Computed values

cyclo[CH2CH2CH2CH2CH2CH]/C54-TiSi2(131), Si/Ti termination, axes a < b < c by optB88-vdW//rev-vdW-DF2 (remark: the same calculation in rev-vdW-DF2 missed its lab check) -> reaction energy of formation from gaseous CH4 and gaseous H2 3.44 eV
chlorine-on-oxygen substitutional defect in amorphous indium-gallium-zinc oxide (In:Ga:Zn molar ratio of 5:1:3), n-type limit (EF at the CBM), chemical potentials set by ½Cl2 and ½O2, original first shell of the O site: Zn at 2.10 Å, In at 2.10, 2.12 and 2.33 Å by DD-PBE0 (remark: a learned potential made the glass; not checked against measurements; one site in one model; includes a lasting rearrangement of the glass) -> E_f (q = +1) 1.50 eV
CHOH adsorbate on D0₂₃-type ZrAl3(110), Al termination by r²SCAN+rVV10//rev-vdW-DF2 (remark: the same calculation in rev-vdW-DF2 missed its lab check) -> formation energy w.r.t. CH4(g) + H2O(g) + H2(g) 1.82 eV
interstitial O atom close to the interface of amorphous HfO2 with single-layer MoS2, 3.7 Å into the amorphous HfO2 from interface 2, bonded to 1 Hf + 1 O at charge +1, bonded to 3 Hf at charge -2, Fermi level at the VBM of monolayer MoS2, against O2 molecules by HSE06+D3(BJ) (remark: one site in one model; not converged with the cell's size; its depth differs with its charge; not checked against measurements) -> E_f (q = -1) 2.63 eV
O interstitial near SiO2 on polar-face 4H-SiC, 2.0 Å into the amorphous SiO2 from interface 2, the C face, (000-1), of 4H-SiC against SiO2, bonded to 1 O + 1 Si at charge 0, bonded to 2 Si at charge -2, Fermi level at the VBM of 4H-SiC, against O2 molecules by r²SCAN (remark: one site in one model; not checked against measurements) -> E_f (q = 0) 1.30 eV
Hf(N(CH3)2)3(NH2)Cp adsorbed on Hf/N-terminated HfN(100) by RPBE//rev-vdW-DF2 (remark: the same calculation in rev-vdW-DF2 missed its lab check) -> formation energy referenced to solid Hf and gas-phase CH4, NH3 and H2 11.06 eV
Ir(EtCp)(cyclo[CH2CH2CHCHCH2CHCHCH]) adsorbed on Ir(100) by RPBE//rev-vdW-DF2 (remark: the same calculation in rev-vdW-DF2 missed its lab check; an adsorbate's ring lies on the surface, and has nearly left its metal) -> formation energy relative to Ir(s), CH4(g) and H2(g) 16.78 eV
SiHCl2/Cl-covered δ-Ni2Si(100) (b < a < c, Ni-terminated, 5.7 Cl/nm²), slab area 1.05 × 10⁻¹⁴ cm² per cell by RPBE//rev-vdW-DF2 (remark: the same calculation in rev-vdW-DF2 missed its lab check on clean surfaces; the layer rearranges into a higher form than its reference, and a lower one may exist) -> formation energy w.r.t. HCl(g) + SiH4(g) + H2(g) -1.44 eV, E_ads − E_ads(clean surface), positive if weaker 0.89 eV
CH2OH on CO/Ru(0001) at a precoverage of 5.9 CO/nm², slab area 1.02 × 10⁻¹⁴ cm² per cell by r²SCAN+rVV10//rev-vdW-DF2 (remark: the same calculation in rev-vdW-DF2 missed its lab check on clean surfaces) -> formation energy w.r.t. CH4(g) + H2O(g) + H2(g) 0.56 eV, E_ads − E_ads(clean surface), positive if weaker -0.18 eV
Al(iPr-amd)I adsorbed on Al-terminated Ni2Al3(10-11), iPr-amd: N,N'-diisopropylacetamidinate by r²SCAN+rVV10//rev-vdW-DF2 (remark: the same calculation in rev-vdW-DF2 missed its lab check; some starts fell apart, so it may be short-lived) -> E_form (ref. Al(s), CH4(g), NH3(g), HI(g), H2(g)) 3.32 eV
N_O near the a-Al2O3/a-InGaZnO4 interface, 1.4 Å into the amorphous Al2O3 from interface 2, at a site bonded to 3 Al, Fermi level at the VBM of amorphous InGaZnO4, against N2 molecules and O2 molecules by HSE06 (remark: one site in one model; includes a wider rearrangement of the stack; not converged with the cell's size; an unsure charge correction; not checked against measurements) -> E_f (q = +5) -2.83 eV, E_f (q = +4) -1.49 eV
N vacancy near the Si3N4/GaN interface, polar faces of GaN, 3.7 Å deep in a-Si3N4 on N-face GaN (000-1), interface 2, 3 Si neighbours, Fermi level at the GaN valence-band maximum, chemical potential from the N2 molecule by r²SCAN (remark: one site in one model; includes a wider rearrangement of the stack; the carrier is trapped on other atoms nearby; not converged with the cell's size; not checked against measurements) -> E_f (q = 0) 1.79 eV
CHC(C)O adsorbed on the Al/Ru termination of RuAl(110) by rev-vdW-DF2 (remark: this method missed its lab check) -> formation energy w.r.t. CH4(g) + H2O(g) + H2(g) 4.29 eV
CH3CH(CH2)CH3(ads) on NiAl(100) with Al termination by rev-vdW-DF2 (remark: this method missed its lab check) -> reaction energy of formation from gaseous CH4 and gaseous H2 1.48 eV
SiH3 adsorbed on silicon-terminated IrSi(011) (lattice axes b < a < c) with a precoverage of 7.6 Si per nm², slab area 1.57 × 10⁻¹⁴ cm² per cell by rev-vdW-DF2 (remark: this method missed its lab check on clean surfaces) -> reaction energy of formation from gaseous SiH4 and gaseous H2 -0.69 eV
CH3N(CH3)CH2CH adsorbed on the Co/Si termination of CoSi2(110) by optB88-vdW//rev-vdW-DF2 (remark: the same calculation in rev-vdW-DF2 missed its lab check) -> formation energy w.r.t. CH4(g) + NH3(g) + H2(g) 2.57 eV
interstitial hydrogen near the interface of an Al2O3 layer on In-terminated InP(001), 1.7 Å into the InP from interface 2, the lower cation-terminated (001) face of InP against Al2O3, bonded to 1 P at charge +1, bonded to 1 P at charge -1, Fermi level at the VBM of InP, against H2 molecules by HISS (remark: one site in one model; its depth differs with its charge; not checked against measurements) -> E_f (q = -1) 2.47 eV
an interstitial N2 molecule in amorphous In-Ga-Zn oxide (In:Ga:Zn = 2:2:1), at a site beside a void where it rests at charge 0 as an N2 molecule, with N bonded to no metal, and N bonded to no metal, Fermi level at the conduction band minimum, against N2 gas by HSE06 (relaxed in HSE06) (remark: a learned potential made the glass; not checked against measurements; without dispersion; one site in one model; includes a lasting rearrangement of the glass) -> E_f (q = 0) 1.24 eV
OH adsorbed on the (111) face of rhodium with an existing adlayer of 1.9 EtCp/nm², slab area 1.57 × 10⁻¹⁴ cm² per cell by rev-vdW-DF2 (remark: this method missed its lab check on clean surfaces) -> reaction energy of formation from gaseous H2O and gaseous H2 -0.03 eV
interstitial H in the near-interface region of a pseudomorphic Al0.25Ga0.75As/GaAs(001) heterostructure, 5.6 Å into the Al0.25Ga0.75As from interface 1, bonded to 1 As + 1 Ga at charge +1, bonded to 1 Al at charge -1, Fermi level at the VBM of GaAs, against H2 molecules by HISS (remark: one site in one model; its depth differs with its charge; not checked against measurements) -> E_f (q = -1) 2.42 eV
Cl at an interstitial site in amorphous In-Ga oxide (In:Ga = 1:2 at. ratio), for EF at the CB minimum and ½Cl2 as the reservoir, at the position where Cl settles at charge -1 as chloride, with bond distances of 2.45 Å to Ga and of 2.84 and 2.99 Å to In by HSE06 (remark: a learned potential made the glass; not checked against measurements; one site in one model; includes a lasting rearrangement of the glass) -> E_f (q = -1) -0.64 eV
substitutional fluorine impurity (F_O) in an amorphous oxide of Ga and Zn in the atomic ratio 1:1, mean over sites, EF = E_CBM, vs. ½F2 and ½O2 by HSE06 (relaxed in HSE06) (remark: a learned potential made the glass; not checked against measurements) -> E_f (q = +1) -0.01 eV
O interstitial near the amorphous HfO2/amorphous In3GaZn2O8 interface, on the a-In3GaZn2O8 side, 5.4 Å from interface 2, bonds: 2 O at charge +2, 2 In and 1 Zn at charge -2, Fermi level at the valence band maximum of a-In3GaZn2O8, chemical potential from O2 molecules by HISS (remark: one site in one model; includes a wider rearrangement of the stack; the defect moves or rebonds away from this site; not converged with the cell's size; its depth differs with its charge; not checked against measurements) -> E_f (q = -1) 3.25 eV, E_f (q = -2) 4.53 eV
B interstitial near the amorphous Al2O3/amorphous InGaZn4O7 interface, 1.2 Å into the amorphous InGaZn4O7 from interface 1, bonded to 3 O at charge +3, bonded to 3 O at charge +1, Fermi level at the VBM of amorphous InGaZn4O7, against α-rhombohedral B by r²SCAN (remark: one site in one model; includes a wider rearrangement of the stack; not converged with the cell's size; not checked against measurements) -> E_f (q = +1) -1.60 eV
Al at the Si site near the Si3N4-on-Al0.25Ga0.75N polar-face interfaces, 1.7 Å into the amorphous Si3N4 from interface 1, the metal face, (0001), of Al0.25Ga0.75N against Si3N4, at a site bonded to 4 N, Fermi level at the VBM of Al0.25Ga0.75N, against fcc Al and Si by HSE06 (remark: one site in one model; a hybrid's energy for a metal is a doubtful reference; not checked against measurements) -> E_f (q = +1) 1.06 eV, E_f (q = 0) 1.62 eV, E_f (q = -1) 2.77 eV
interstitial H near the interface of orthorhombic Hf0.5Zr0.5O2(100) on amorphous SiO2, 1.8 Å into the amorphous SiO2 from interface 1, bonded to 1 O at charge +1, bonded to 1 Si at charge -1, Fermi level at the VBM of orthorhombic Hf0.5Zr0.5O2, against H2 molecules by HISS (remark: one site in one model; the H stays a proton, with its electrons on the stack's own atoms; not checked against measurements) -> E_f (q = 0) 1.70 eV
interstitial hydrogen near the interface of a HfO2 layer on In-terminated InAs(001), 7.1 Å into the InAs from interface 2, the lower cation-terminated (001) face of InAs against HfO2, bonded to 1 As at charge +1, bonded to 1 In at charge -1, Fermi level at the VBM of InAs, against H2 molecules by HSE06 (remark: one site in one model; not checked against measurements) -> E_f (q = 0) 1.78 eV
interstitial O in amorphous In-Ga-Zn oxide (In:Ga:Zn = 1:2:1), at a site where it rests at charge 0 as a peroxide ion, with O bonded to In at 2.11 Å, Zn at 2.11 Å, and O bonded to Ga at 1.85 Å, In at 2.32 Å, Fermi level at the conduction band minimum, against ½O2 by HSE06 (remark: a learned potential made the glass; not checked against measurements, and a related check on crystals missed; a single hole may be bound too weakly; one site in one model) -> E_f (q = -1) 0.02 eV
CH2C(C)CH* on Al/Cu-terminated θ-CuAl2(101) by rev-vdW-DF2 (remark: this method missed its lab check) -> reaction energy of formation from gaseous CH4 and gaseous H2 5.17 eV
interstitial O near the interface of amorphous HfO2 on monolayer WS2, 3.7 Å into the amorphous HfO2 from interface 2, bonded to 2 Hf at charge 0, bonded to 4 Hf at charge -2, Fermi level at the VBM of monolayer WS2, against O2 molecules by HSE06+D3(BJ) (remark: one site in one model; includes a wider rearrangement of the stack; its depth differs with its charge; not checked against measurements) -> E_f (q = -2) 2.22 eV
Ga vacancy near the pseudomorphic Al0.25Ga0.75N/GaN(0001) interface, 6.1 Å into the Al0.25Ga0.75N from interface 2, the N face, (000-1), of GaN against Al0.25Ga0.75N, at a site bonded to 4 N, Fermi level at the VBM of GaN, against α-Ga by r²SCAN (remark: one site in one model; the defect moves or rebonds away from this site; includes a wider rearrangement of the stack; not checked against measurements) -> E_f (q = +2) 7.92 eV
Si monovacancy near the interface between Si2N2O and Si(001), Si region, 5.0 Å from interface no. 2, 4 Si in the site's first coordination shell, εF at the Si valence band top, atoms exchanged with elemental Si by HISS (remark: one site in one model; a nearby site is lower; a lower state of another sort isn't counted; its rebonding leaves an atom further out short of a bond; not converged with the cell's size; not checked against measurements) -> E_f (q = +1) 3.60 eV